Calculated properties

| crystal | system | theory | remark | result |
|---|---|---|---|---|
| the reaction cyclo[CCCHCCH(O)CH]* → CHCCCHCCHO* on Ir(100) | - | optB88-vdW//rev-vdW-DF2 | not checked against measurements | reaction energy (each species adsorbed separately) -1.74 eV |
| NbCl5 adsorbed on TiN(111) with a full monolayer of NH at the next N lattice sites | coverage 1.08 per nm², intact | r2SCAN+rVV10 | an idealized termination | net Bader charge on the adsorbate -0.78 e; work function change on adsorption 2.42 eV; magnitude of the adsorbate's Hirshfeld spin moment 0.90 μB |
| LiF surface with (100) orientation | ligand transfer F* + HCOOH → HCOO* + HF, which hands HCOO to a top Li atom (originally bonded to 5 F), 1.18 nm² cell | r2SCAN+rVV10 | this method missed its lab check on barriers; a lower path may exist; no saddle was found; the ligand ends on another atom | activation barrier (from the adsorbed state) 1.25 eV |
| polar Pca2₁ HfO2 with anion-site C at 1.56% and charge-compensating O vacancies at 1.56% of the O sites | stress-free, Hf32CO62 cell, uniform polarization reversal with the polar and spacer layers swapping roles | HSE06 on r2SCAN+rVV10 geometries | another path to the same state is lower | calculated band gap (at the transition state) 3.49 eV |
| a shorted capacitor of wurtzite Al0.67Sc0.33N (0001) between Pt(111) electrodes | 8 cation planes thick, ordered alloy with zigzag chains of the rarer cation, fcc Pt strained to fit the film, abrupt single-domain model, with Ru in place of the metal of the electrode's first plane at its top interface, polarized away from the top interface | r2SCAN+rVV10 | not checked against measurements; an electrode reconstructed | out-of-plane polarization in the film's middle as a share of the bulk's 103 % |
| reaction Rh(MeCp)(chd)* → Rh(cyclo[CH2CHCHCHCHCH])(MeCp)* + H* on Rh(111) precovered with 7.6 CO per nm² | 1.57 nm² cell, chd: 1,3-cyclohexadiene | harmonic transition-state theory on optB88-vdW//rev-vdW-DF2 | the same calculation in rev-vdW-DF2 missed its lab check on clean surfaces' barriers; the barrier may be too high, as the path starts above the reactants' lowest state; any barrier to entering the layer is left out; may be too fast, as any rise to the separated fragments isn't counted | log10 of the reaction probability per collision from the gas (300 °C, if the layer doesn't block it) 0.0 |
| the gas-phase dissociative electron attachment e⁻ + BH2(NiPr2) → BH2 + NiPr2⁻ | - | B2GP-PLYP-D3(BJ)//ωB97X-D3(BJ) | not checked against measurements | thermochemical threshold energy at 0 K 4.78 eV |
| indium gallium oxide (amorphous, 3 In per 1 Ga) | In atom (bonded to 6 O; 3.42 Å from the defect) at an O vacancy holding two H (charge 0; as two H on metals; the missing O was bonded to 3 In and 1 Ga; nearest metals Ga at 2.1 Å, In at 2.2 Å, In at 2.2 Å, In at 2.3 Å and In at 3.6 Å) | HSE06 on r2SCAN geometries | such values missed their lab check, which had only other elements; a learned potential made the glass | quadrupole coupling C_Q of ¹¹⁵In 270 MHz |
| tetragonal PbZr0.5Ti0.5O3(001) thin film (space group P4mm) with gold (001) top and bottom electrodes shorted together | 16 cation planes thick, ending in (Zr,Ti)O2 below and PbO above, ordered alloy, fcc Au strained to fit the film, abrupt single-domain model, polarized toward the top interface | r2SCAN+rVV10 | not checked against measurements | out-of-plane polarization in the film's middle as a share of the bulk's 89 % |
| amorphous indium gallium zinc oxide with an atomic ratio of In:Ga:Zn = 3:2:1 | Zn atom (with a share of the trapped electrons; neighbours O at 1.94, 2.00 and 2.19 Å; nearest metal Ga at 2.53 Å; 1.48 Å from the defect) at an O vacancy (charge 0; the missing O was bonded to 1 In, 1 Ga and 1 Zn; nearest metals Zn at 1.5 Å, Ga at 1.7 Å, In at 2.5 Å, In at 3.1 Å and Ga at 3.4 Å) | HSE06 ΔSCF on r2SCAN geometries | not checked against measurements; a learned potential made the glass | core-level Zn 2p binding-energy shift (relative to its element's mean in the defect-free film) 0.25 eV |
| gas-phase addition of BCl3 onto Ta((CH3)3CN)(N(CH3)2)3, yielding the adduct Ta(BCl2NC(CH3)3)(N(CH3)2)3Cl | - | ωB97M-V//ωB97X-D3(BJ) | not checked against measurements; a species has a lower, rearranged form | reaction enthalpy at 298 K -182.1 kJ/mol; Gibbs energy of reaction at 100 °C and 1 bar -106.0 kJ/mol; Gibbs energy of reaction at 200 °C and 1 bar -86.0 kJ/mol; Gibbs energy of reaction at 300 °C and 1 bar -66.4 kJ/mol; Gibbs energy of reaction at 400 °C and 1 bar -47.0 kJ/mol |
| α-cristobalite SiO2(101) surface with 4.9 single silanol groups/nm² | reaction O-Ti(OEt)3* + H → O-Ti(OEt)2* + EtOH (ligand's removal by a hydrogen atom; following O-H* + Ti(OEt)4 → O-Ti(OEt)3* + EtOH; the grafted Ti is bonded to one O of the surface), 1.63 nm² cell | r2SCAN+rVV10 | charges from the smooth valence density | Bader charge of the reacting Ti atom at the transition state 2.16 e; Bader charge of the reacting O atom at the transition state -1.02 e; Bader charge of the reacting H atom at the transition state -0.01 e |